DFT results

monoclinic Mg$_2$WN$_3$ (C2/c) | SG4 | near-Fermi-level density of states (DOS, window half-width ≈ 0.4 eV) 0.141 states/eV per atom